r2SCAN predicts that a Zn atom (bonded to 3 O; to 4 O without the defect; 2.58 Å from the defect) at an O vacancy holding two H (charge +2; as one H on metal and a hydroxyl; the missing O was bonded to 2 In and 1 Zn; nearest metals In at 2.1 Å, In at 2.1 Å, Zn at 2.6 Å, Zn at 3.6 Å and Zn at 3.6 Å) in low-density a-InGaZnO4 (ρ = 5.53 g/cm³) (remark: not checked against measurements; a learned potential made the glass; without the cell's charged background, about 0.2 eV higher per unit of positive charge; with the core hole its sign may differ) has an initial-state Zn 1s binding-energy shift (relative to its element's mean in the defect-free film) of 0.97 eV and an initial-state Zn 1s binding-energy shift (relative to the same atom without the defect) of 1.29 eV.

ωB97M-V/C-PCM//B3LYP-D4 gives F⁻-mediated splitting of SiH2(OH)-Ge(SiH3)3 (SiGe model cluster) at its Si–Ge bond under aqueous conditions (extra explicit waters: 3, etchant: 1 M, mechanism: associative) (remark: this method missed its lab check) a Gibbs energy of the product complex relative to the separated reactants (25 °C) of -35.7 kJ/mol.

HISS predicts that self-trapped holes (a peroxide at charge +2) in amorphous In-Zn oxide (In:Zn = 2:1) (on atoms within a few Å of an O site at the top of the valence band, originally bonded to Zn at 1.89 Å, Zn at 1.90 Å, Zn at 1.94 Å, Zn at 2.02 Å) (remark: a learned potential made the glass; not checked against measurements, and a related check on crystals missed; a single hole may be bound too weakly; one site in one model; includes a lasting rearrangement of the glass; a lower form of another sort isn't counted) has a transition level below conduction band (+2/+1) of 1.02 eV, a transition level below conduction band (+1/0) of 2.18 eV, a transition level above valence band (+2/+1) of 1.73 eV and a transition level above valence band (+1/0) of 0.57 eV.

transition-state theory on HSE06-D3(BJ)//r2SCAN+rVV10 gives (cyclopentadienyl)trimethoxohafnium adsorbed on a-Al2O3 (7.2 OH/nm²) (at a gas pressure of 10 Pa, in a 1.11 nm² simulation cell) (remark: not checked against measurements; one patch of a glass that a learned potential made; the slab has a lower form) a log10 of the equilibrium fractional coverage by the intact molecule, ignoring reactions (250 °C) of -0.9.

ωB97M-V//ωB97X-D3(BJ) gives the gas-phase insertion SiCl(CH3)3 + SiH2 → CH3Si(CH3)2SiH2Cl a reaction enthalpy at 298 K of -190.4 kJ/mol, a Gibbs energy of reaction at 100 °C and 1 bar of -135.8 kJ/mol, a Gibbs energy of reaction at 200 °C and 1 bar of -120.4 kJ/mol, a Gibbs energy of reaction at 300 °C and 1 bar of -105.0 kJ/mol and a Gibbs energy of reaction at 400 °C and 1 bar of -89.6 kJ/mol.

r2SCAN+rVV10 predicts that HCl adsorbed on a bare CoSi2(111) slab with a Si-Co-Si surface trilayer (non-dissociative adsorption, θ = 0.91 nm⁻²) has a deformation energy of the surface of 0.00 eV, a deformation energy of the adsorbate of 0.01 eV, an interaction energy of the deformed adsorbate and surface of -0.22 eV, a nonlocal dispersion term of the adsorption energy of -0.10 eV, a zero-point energy change on adsorption of 0.02 eV and a highest harmonic wavenumber of the adsorbate of 2671 cm-1.

r2SCAN+rVV10 gives the reaction Cu* + CH3COOH(g) → Cu(CH3COO)* + H* (on O) at a top Cu atom (originally bonded to 1 O) on bare Cu2O(111) (1.24 nm² cell) (remark: not checked against measurements; a state may be metastable; another spin state is close in energy; its electronic state is in doubt) a reaction energy of the ligand's uptake of -1.46 eV.

harmonic transition-state theory on RPBE//rev-vdW-DF2 predicts that the reaction AlClI3* → AlI3* + Cl* on Al/Co-terminated CoAl(110) (remark: a lower path, on which other bonds change too, may exist; the saddle is mainly another motion than the bond's breaking) has a log10 of the forward rate constant in s⁻¹ (200 °C) of 6.8, a log10 of the forward rate constant in s⁻¹ (300 °C) of 7.8 and a log10 of the forward rate constant in s⁻¹ (400 °C) of 8.4.

ωB97X-D3(BJ) predicts that gaseous CuHF (name: fluorohydridocopper) has a Cu-H distance of 1.481 Å, a Cu-F distance of 1.763 Å and a F-Cu-H angle of 180 degrees.

r2SCAN gives polar Pca2₁ Hf0.5Zr0.5O2 containing Ba on 3.12% of cation sites together with compensating O-site vacancies on 1.56% of O sites (coherently strained (111) film, -1% biaxial, disorder represented by one Zr16Hf15BaO63 quasirandom cell, single ferroelectric domain, 1-axis long, 3-axis parallel to the fluorite-referenced polarization) (remark: not checked against measurements) an elastic constant C11 of 379 GPa, an elastic constant C22 of 372 GPa, an elastic constant C33 of 373 GPa, an elastic constant C23 of 123 GPa, an elastic constant C13 of 114 GPa and an elastic constant C12 of 144 GPa.

r2SCAN+rVV10 gives the band of the bend of GeH bonded to three Si (2 modes per cell) at the reacting site before the step H* + H* → H2(g) (at the two atoms of one dimer (Si-H and Ge-H)) on otherwise pristine 2×1-reconstructed silicon (001) surface (cell area 2.4 nm²) (remark: not checked against measurements; this method's intensities are noisy on Si and Ge, and weak ones by twofold or more) an infrared intensity (per cell, field normal to the surface) of 0.2 km/mol.

HSE06-D3(BJ)//r2SCAN+rVV10 gives the etch step (*Ge)2(*GeH)Ge(OH) + HCl(g) → (*Ge)2(*GeH)GeCl + H2O(g) (HCl replacing OH) on germanium (100)-(2×1) surface whose dimers each carry one OH and one H, with OH always on the same side of the row (at the Ge that starts bonded to O at 1.80, Ge at 2.44, Ge at 2.45 and Ge at 2.52 Å, whose 1.80 Å bond breaks, 1.28 nm² cell) (remark: r2SCAN+rVV10 missed its lab check on barriers; a higher saddle may lie on the way; the saddle covers only a later part of the step) an activation barrier (from the start of the path) of 0.08 eV, a transition-state energy (relative to the separated reactants) of -0.57 eV and an overall barrier (largest rise from any state to a later one, desorption included) of 0.58 eV.